crystal  symmetry  theory  remark  result  experimental value
Fe5AlSi4  P4/mmm  PBEsol  -  G 143 GPa; Young modulus 360 GPa  -
Na6Ni3MnSb2O12  P2  r²SCAN+U  the magnetic order is undecided  largest atom-resolved magnetic moment 4.25 Bohr magnetons; magnetic polarization J 0.13 T; energy gain of the FM state over the most stable alternative spin configuration -1 meV per magnetic atom  -
D03 GaFe₃(100) surface  -  r2SCAN  -  workfunction 4.19 eV  -
Ir₃NdB₂  P6/mmm  r2SCAN  -  ΔHf -0.71 eV per atom  -
V2Ga5  P4/mbm  r2SCAN  -  incompressibility 107 GPa  -
Ga3Al8BiP12  P1  B3LYP  -  computed bandgap energy 1.41 eV  -
Ca(OH)2  P-3m1  r²SCAN+rVV10  -  incompressibility 43 GPa  bulk modulus = 33 GPa
TaSr₃NaO₆  R3̄c  r2SCAN  -  volumetric mass density 5.83 g/cm3; E_compound − E_competing phases -42 meV per atom; atomisation energy per atom 5.91 eV per atom  -